a-Al2O3/β-Ga2O3(-201), interstitial H (charge -1; 1.1 Å into the amorphous Al2O3 from the interface; nearest its centre are H at 0.0 Å, Ga at 1.6 Å and Al at 2.3 Å) in a stack / PBEsol on HSE06 geometries (remark: atoms' shifts narrowly missed their lab check; one small model of the interface; the glass has partly ordered) / initial-state O 1s binding-energy shift caused by the defect (one atom 2.6 Å from the defect's centre, the 2nd highest in value of 3 sorts there) -0.70 eV / initial-state O 1s binding-energy shift caused by the defect (one atom 2.6 Å from the defect's centre, the highest in value of 3 sorts there) -0.17 eV / initial-state O 1s binding-energy shift caused by the defect (one atom 2.7 Å from the defect's centre) -0.68 eV / initial-state O 1s binding-energy shift caused by the defect (one atom 3.0 Å from the defect's centre) -0.26 eV / initial-state Al 2p binding-energy shift caused by the defect (one atom 3.1 Å from the defect's centre) -0.26 eV / initial-state O 1s binding-energy shift caused by the defect (one atom 3.3 Å from the defect's centre) -0.33 eV
Al2O3-covered Al0.25Ga0.75N(0001), interstitial H (charge +1; 4.9 Å into the amorphous Al2O3 from the interface at the N face (000-1) of Al0.25Ga0.75N; nearest its centre are H at 0.0 Å, O at 1.0 Å and O at 1.6 Å) in a stack / PBEsol on HSE06 geometries (remark: atoms' shifts narrowly missed their lab check; one small model of the interface; the glass has partly ordered) / initial-state O 1s binding-energy shift caused by the defect (one atom 1.0 Å from the defect's centre) 2.31 eV / initial-state O 1s binding-energy shift caused by the defect (one atom 1.6 Å from the defect's centre) 0.96 eV / initial-state Al 2p binding-energy shift caused by the defect (one atom 2.2 Å from the defect's centre) 1.11 eV / initial-state Al 2p binding-energy shift caused by the defect (one atom 2.4 Å from the defect's centre) 0.38 eV / initial-state Al 2p binding-energy shift caused by the defect (one atom 2.5 Å from the defect's centre) 0.72 eV / initial-state Al 2p binding-energy shift caused by the defect (one atom 2.6 Å from the defect's centre) 0.55 eV
HfO2/Si(001) interface, Si dangling bond (backed by two Si and one O) with B in place of the Si (charge 0; 1.1 Å into the Si from the interface; nearest its centre are B at 0.0 Å, O at 1.3 Å and Si at 2.0 Å) in a stack / PBEsol on HSE06 geometries (remark: atoms' shifts narrowly missed their lab check; one small model of the interface) / initial-state O 1s binding-energy shift caused by the defect (one atom 1.3 Å from the defect's centre) 0.57 eV / initial-state Si 2p binding-energy shift caused by the defect (one atom 2.0 Å from the defect's centre) -0.04 eV / initial-state Si 2p binding-energy shift caused by the defect (one atom 2.1 Å from the defect's centre) -0.02 eV / initial-state Si 2p binding-energy shift caused by the defect (one atom 2.9 Å from the defect's centre) 0.16 eV / initial-state Si 2p binding-energy shift caused by the defect (mean over 2 atoms 3.2 Å from the defect's centre) 0.01 eV / initial-state Si 2p binding-energy shift caused by the defect (mean over 3 atoms 3.7 Å from the defect's centre) -0.04 eV
non-crystalline SiO2 layer over a non-crystalline InGaZnO4 underlayer, O vacancy with added N (charge +5; 0.5 Å into the amorphous InGaZnO4 from the interface; nearest its centre are N at 0.0 Å, O at 1.2 Å and O at 1.4 Å) in a stack / PBEsol on HSE06 geometries (remark: atoms' shifts narrowly missed their lab check; one small model of the interface; includes a wider rearrangement of the stack; an unsure alignment; atoms move off their sites; the passivant doesn't stay bonded at the defect) / initial-state O 1s binding-energy shift caused by the defect (one atom 1.2 Å from the defect's centre) 3.38 eV / initial-state O 1s binding-energy shift caused by the defect (one atom 1.4 Å from the defect's centre) 2.46 eV / initial-state O 1s binding-energy shift caused by the defect (one atom 2.6 Å from the defect's centre) 1.45 eV / initial-state Si 2p binding-energy shift caused by the defect (one atom 2.6 Å from the defect's centre) 0.89 eV / initial-state In 3d binding-energy shift caused by the defect (one atom 2.9 Å from the defect's centre) 1.78 eV / initial-state O 1s binding-energy shift caused by the defect (one atom 3.0 Å from the defect's centre, the lower in value of 2 sorts there) 0.29 eV
amorphous HfO2 on monolayer WS2, O vacancy (charge 0; 6.2 Å into the amorphous HfO2 from the interface; nearest its centre are Hf at 2.1 Å, Hf at 2.1 Å and O at 2.4 Å) in a stack / PBEsol on HSE06+D3(BJ) geometries (remark: atoms' shifts narrowly missed their lab check; one small model of the interface) / initial-state O 1s binding-energy shift caused by the defect (one atom 3.7 Å from the defect's centre, the 3rd highest in value of 3 sorts there) -0.07 eV / initial-state O 1s binding-energy shift caused by the defect (one atom 3.7 Å from the defect's centre, the 2nd highest in value of 3 sorts there) 0.00 eV / initial-state O 1s binding-energy shift caused by the defect (one atom 3.7 Å from the defect's centre, the highest in value of 3 sorts there) 0.12 eV
SiO2 on polar-face GaN, O vacancy (charge +2; 1.7 Å into the amorphous SiO2 from the interface at the N face (000-1) of GaN; nearest its centre are O at 0.8 Å, Si at 1.5 Å and Ga at 1.8 Å) in a stack / PBEsol on HSE06 geometries (remark: atoms' shifts narrowly missed their lab check; one small model of the interface; atoms move off their sites) / initial-state O 1s binding-energy shift caused by the defect (one atom 2.6 Å from the defect's centre) 1.15 eV / initial-state N 1s binding-energy shift caused by the defect (one atom 2.8 Å from the defect's centre) 1.03 eV / initial-state O 1s binding-energy shift caused by the defect (one atom 2.9 Å from the defect's centre) 1.71 eV / initial-state N 1s binding-energy shift caused by the defect (one atom 3.0 Å from the defect's centre) 1.36 eV / initial-state O 1s binding-energy shift caused by the defect (one atom 3.2 Å from the defect's centre) 0.77 eV / initial-state Ga 2p binding-energy shift caused by the defect (one atom 3.3 Å from the defect's centre) 1.08 eV
SiO2/4H-SiC(1-100) stack, Si on C's site (charge 0; 0.2 Å into the amorphous SiO2 from the interface; nearest its centre are Si at 0.0 Å, O at 1.6 Å and Si at 2.2 Å) in a stack / PBEsol on HSE06 geometries (remark: atoms' shifts narrowly missed their lab check; one small model of the interface) / initial-state O 1s binding-energy shift caused by the defect (one atom 1.6 Å from the defect's centre) -0.42 eV / initial-state Si 2p binding-energy shift caused by the defect (one atom 2.2 Å from the defect's centre, the lower in value of 2 sorts there) -0.35 eV / initial-state Si 2p binding-energy shift caused by the defect (one atom 2.2 Å from the defect's centre, the higher in value of 2 sorts there) -0.23 eV / initial-state Si 2p binding-energy shift caused by the defect (one atom 2.3 Å from the defect's centre) -0.35 eV / initial-state Si 2p binding-energy shift caused by the defect (one atom 2.8 Å from the defect's centre) -0.05 eV / initial-state C 1s binding-energy shift caused by the defect (one atom 3.1 Å from the defect's centre) 0.00 eV
amorphous Al2O3 on amorphous InGa3Zn2O8, N on O's site with added H (charge +6; 1.6 Å into the amorphous InGa3Zn2O8 from the interface; nearest its centre are O at 1.2 Å, N at 1.7 Å and H at 1.7 Å) in a stack / PBEsol on HSE06 geometries (remark: atoms' shifts narrowly missed their lab check; one small model of the interface; includes a wider rearrangement of the stack; an unsure alignment) / initial-state O 1s binding-energy shift caused by the defect (one atom 1.2 Å from the defect's centre) 3.67 eV / initial-state O 1s binding-energy shift caused by the defect (one atom 1.7 Å from the defect's centre) 1.65 eV / initial-state O 1s binding-energy shift caused by the defect (one atom 1.9 Å from the defect's centre) 3.78 eV / initial-state Al 2p binding-energy shift caused by the defect (one atom 1.9 Å from the defect's centre) 1.13 eV / initial-state O 1s binding-energy shift caused by the defect (one atom 2.7 Å from the defect's centre) 1.43 eV / initial-state O 1s binding-energy shift caused by the defect (one atom 2.9 Å from the defect's centre) 1.11 eV